Task: estimate the PBEsol+DMFT result for a neutral Co vacancy (6-fold site) in Co5NiS8 (space group I-4m2) (28-atom cell).
Answer: largest local d moment surviving at long times in the paramagnet 0.374 Bohr magnetons and max. instantaneous d moment 1.542 Bohr magnetons

Task: estimate the PBEsol+DMFT result for a neutral Va(Fe) center in FeCoNi2 (space group P-3m1) (36-atom cell).
Answer: largest local d moment surviving at long times in the paramagnet 2.180 Bohr magnetons and max. instantaneous d moment 2.565 Bohr magnetons

Q: What does PBEsol+DMFT give for a neutral Va(Cr) center in CrCo2Ge Heusler alloy (32-atom cell)?
A: The largest local d moment surviving at long times in the paramagnet is 2.917 Bohr magnetons and the max. instantaneous d moment is 3.283 Bohr magnetons.

Task: estimate the PBEsol+DMFT result for FeCo2Al3 (space group P4/mmm).
Answer: largest local d moment surviving at long times in the paramagnet 0.485 Bohr magnetons, max. instantaneous d moment 1.679 Bohr magnetons and m*/m_band 1.544

Q: What does PBEsol+DMFT give for HfTa5Mn6 (space group Cmmm)?
A: The largest local d moment surviving at long times in the paramagnet is 0.172 Bohr magnetons, the max. instantaneous d moment is 1.760 Bohr magnetons and the m*/m_band is 1.238.

Q: What does PBEsol+DMFT give for a Mn(Ni) center in MgNi2P2 (space group I4/mmm) (1 in 10)?
A: The largest local d moment surviving at long times in the paramagnet is 0.553 Bohr magnetons and the max. instantaneous d moment is 1.943 Bohr magnetons.

Task: estimate the PBEsol+DMFT result for V3SiGe5 (space group C2).
Answer: largest local d moment surviving at long times in the paramagnet 0.288 Bohr magnetons, max. instantaneous d moment 1.895 Bohr magnetons and m*/m_band 1.283

Task: estimate the PBEsol+DMFT result for CoCuInSb (space group Pmn2_1).
Answer: largest local d moment surviving at long times in the paramagnet 0.300 Bohr magnetons, max. instantaneous d moment 1.407 Bohr magnetons and m*/m_band 1.457

Q: What does PBEsol+DMFT give for the Ti4Nb4Ir(110) surface (space group I4/mmm) (13.6 Å film)?
A: The largest local d moment surviving at long times in the paramagnet is 0.198 Bohr magnetons, the max. instantaneous d moment is 1.789 Bohr magnetons and the m*/m_band is 1.158.

Task: estimate the PBEsol+DMFT result for a Cu(In) center in corundum-type In2O3 (space group R-3c) (25% Cu).
Answer: largest local d moment surviving at long times in the paramagnet 1.602 Bohr magnetons and max. instantaneous d moment 1.687 Bohr magnetons

Task: estimate the PBEsol+DMFT result for an In(Ti) center in L12 TiPt3 (1 in 8).
Answer: largest local d moment surviving at long times in the paramagnet 0.087 Bohr magnetons and max. instantaneous d moment 1.553 Bohr magnetons

Q: What does PBEsol+DMFT give for Na substituting for Li in LiRuO3 (space group R-3c) (1 in 8)?
A: The largest local d moment surviving at long times in the paramagnet is 0.973 Bohr magnetons and the max. instantaneous d moment is 1.917 Bohr magnetons.